{"formula": "HfZrCN", "sg": "P3m1, trigonal", "case": "1/1 superlattice", "xc": "MACE-MPA-0 (machine-learned potential)", "elastic Debye temperature [K]": 526.8}
{"formula": "Cs2WBr3Cl3", "sg": "R3m", "case": "1 + 1 superlattice", "xc": "MACE-MPA-0 (machine-learned potential)", "elastic Debye temperature [K]": 96.81}
{"formula": "In₆PNAs₄", "sg": "Pmm2, orthorhombic", "case": "1/1 superlattice", "xc": "PBE+D3", "remark": "doubtful", "elastic Debye temperature [K]": 251.1}
{"formula": "TaNbW₂C₂N₂", "sg": "Pmm2, orthorhombic", "case": "1/1 superlattice", "xc": "PET-OMAD-S (machine-learned potential)", "elastic Debye temperature [K]": 599.8}
{"formula": "GaAlS₃", "sg": "Cc, monoclinic", "xc": "PET-OMat-S (machine-learned potential)", "elastic Debye temperature [K]": 326.3}
{"formula": "Ag₂Cu₂NiPdSn₂", "sg": "Pm, monoclinic", "case": "1/1 superlattice", "xc": "PET-OMat-S (machine-learned potential)", "elastic Debye temperature [K]": 218.7}
{"formula": "AgIr", "sg": "P4/nmm, tetragonal", "case": "2/2 superlattice", "xc": "PBE", "elastic Debye temperature [K]": 286.6}
{"formula": "FeCuNi₂", "sg": "P2/m, monoclinic", "xc": "SevenNet-0 (machine-learned potential)", "elastic Debye temperature [K]": 390.5}
{"formula": "AlGaP₂", "sg": "P-4m2, tetragonal", "case": "1/1 superlattice", "xc": "PBE", "elastic Debye temperature [K]": 473.3}
{"formula": "InGaNAs", "sg": "Pc, monoclinic", "case": "2/2 superlattice", "xc": "MACE-MPA-0 (machine-learned potential)", "elastic Debye temperature [K]": 264.2}
{"formula": "Cs₂CdPbBr₆", "sg": "P4/mmm, tetragonal", "case": "1/1 superlattice", "xc": "PBEsol", "elastic Debye temperature [K]": 143.9}
{"formula": "CrFeC₂", "sg": "P-6m2, hexagonal", "xc": "PET-OMat-S (machine-learned potential)", "elastic Debye temperature [K]": 618.4}
{"formula": "FePtNi₂", "sg": "Pmm2, orthorhombic", "xc": "MACE-MPA-0 (machine-learned potential)", "elastic Debye temperature [K]": 401.9}
{"formula": "LaScTaNbO₈", "sg": "Cm, monoclinic", "case": "1/1 superlattice", "xc": "SevenNet-l3i5 (machine-learned potential)", "elastic Debye temperature [K]": 381.1}
{"formula": "Cs₂V₂I₃Br₃", "sg": "P-6m2, hexagonal", "case": "1/1 superlattice", "xc": "PET-OMat-S+D3(BJ) (machine-learned potential)", "elastic Debye temperature [K]": 120.7}
{"formula": "Ta2W2GeSi7", "sg": "Imm2", "case": "1 + 1 superlattice", "xc": "SevenNet-l3i5 (machine-learned potential)", "elastic Debye temperature [K]": 423.5}